Crystal	Symmetry	System	Theory	Remark	Result	expt.
ordered Sn0.5Si4.5C	#8	-3% uniaxial strain along [010], other dimensions held	GGA-PBEsol	-	mean distance to the nearest neighbour 2.068 Å; shortest distance from C to its first shell of neighbours 1.903 Å; longest distance from C to its first shell of neighbours 2.166 Å	-
Li2TaNbO6	#148	-1.2% biaxial strain in the (0001) plane	PET-OMAD-S (machine-learned potential)	-	energy relative to the unstrained cell 2.203 meV/atom; mean in-plane stress, positive in tension -2.831 GPa	-
Hf3Se4Te2	#164	-	GGA-PBEsol	doubtful: it includes the strain energy of another functional's geometry	formation energy -1.15 eV per atom	-
Nb2CGe MAX phase	P63/mmc	-	LDA (VWN)	-	density of states within about 0.2 eV of the Fermi level 0.366 states/eV per atom	-
rutile WO2	-	-	GGA-PBEsol	-	density 10.86 g/cm³; mean distance to the nearest neighbour 1.968 Å; lattice constant a 4.967 Å; lattice constant c 2.677 Å; mean distance from the W site to its 6 nearest neighbours 2.018 Å	WO2 (P21/c): density = 10.8 g/cm³
Ga3N3H2	-	sheet	GGA-PBE	doubtful	electron affinity 1.16 eV	-
FeSe	#129	-0.5% biaxial strain in the (001) plane	rev-vdW-DF2	doubtful	strain normal to the (001) plane 0.479 %	-
Pt3Cu3Al2	#166	-	vdW-DF-cx	doubtful: it includes the strain energy of another functional's geometry	formation energy -0.37 eV per atom	-
IrO2	-	freestanding sheet	LDA	-	formation energy -0.83 eV per atom	-
cubic KZnF3	-	-	r²SCAN	doubtful	hole mass (harmonic mean over directions) 1.227 m_e	-
HfPdCo2Si4	#6	at 8 GPa	GGA-PBEsol	-	volume 12.8 Å³ per atom	-
NbCu5	#167	-	r²SCAN	-	lattice constant a 4.547 Å; lattice constant c 25.56 Å; density 8.941 g/cm³; mean distance to the nearest neighbour 2.548 Å	-
NaV4Fe3O12	R-3	-	PBE+U	-	volume 10.4 Å³ per atom	-
arsenopyrite (FeAsS)	-	+2% biaxial strain in the (100) plane, other dimensions held	GGA-PBEsol	-	hole mass (harmonic mean over directions) 1.670 m_e; mean in-plane stress, positive in tension 8.105 GPa	-
WSO6	#123	-	PET-OMat-S (machine-learned potential)	-	bulk modulus 154 GPa	-
Ga6Te3Se2S	-	freestanding sheet	PBE+D3(BJ)	-	calculated smallest direct gap 1.166 eV	-
CSi3	#166	-	BLYP	-	density of states within about 0.2 eV of the Fermi level 0.098 states/eV per atom	-
HfW2MoN4	#156	-	GGA-PBE	-	density of states within about 0.2 eV of the Fermi level 0.353 states/eV per atom	-
HfWSi2O8	#12	-	PBE+D3(BJ)	-	volume 12.3 Å³ per atom	-
Zn3InAlO6	R3m	+1% uniaxial strain along [0001]	GGA-PBEsol	-	lattice constant a 3.240 Å; lattice constant c 41.70 Å; density 5.704 g/cm³; mean distance to the nearest neighbour 1.956 Å; shortest distance from Zn to its first shell of neighbours 1.961 Å; longest distance from Zn to its first shell of neighbours 1.984 Å	-
ScInO3	#9	-	r²SCAN+rVV10	-	mean electron effective mass 0.40 electron masses	-
cubic ZnTe	-	+3.6% biaxial strain in the (001) plane	HSE	-	calculated band gap 1.38 eV	unstrained ZnTe (zincblende, F-43m): band gap = 2.3 eV
ordered Si3.5Ge0.5C3	#160	at 2 GPa	LDA	doubtful	density of states within about 0.4 eV of the Fermi level 0.129 states/eV per atom	-
Ta2ReRu	#225	-	GGA-PBE	-	density of states within about 0.2 eV of the Fermi level 0.678 states/eV per atom; mean Fermi velocity 4.426 10⁵ m/s	-
hexagonal close-packed Al	-	+0.5% biaxial strain in the (0001) plane	GGA-PBE	-	calculated band gap 0.00 eV	unstrained Al (Fm-3m): band gap = 0 eV (a metal, no gap)
HAuO2	#62	at 10 GPa	r²SCAN	-	density 9.680 g/cm³; mean distance to the nearest neighbour 1.373 Å; shortest distance from Au to another atom 1.994 Å	-
SiGe3	P-6m2	+1% uniaxial strain along [1-100]	GGA-PBEsol	-	energy relative to the unstrained cell 0.945 meV/atom; uniaxial stress, positive in tension 1.379 GPa	-
Al5In3P2Bi2Sb4	#8	-	PET-OMat-S (machine-learned potential)	-	formation energy -0.09 eV per atom	-
K2SbNbO6	#123	at 5 GPa	GGA-PBEsol	-	change in volume -2.615 %	-
NaGaTe2	#140	on the lattice of AgGaTe2	GGA-PBEsol	-	mean distance to the nearest neighbour 2.836 Å; mean distance from the Na site to its 6 nearest neighbours 3.016 Å	-
ordered Mg0.25Zn0.75Se	#6	-	GGA-PBE	-	hole mass (harmonic mean over directions) 0.311 m_e	-
V6Mo6Fe	#166	-	GGA-PBE	-	volume 14.4 Å³ per atom	-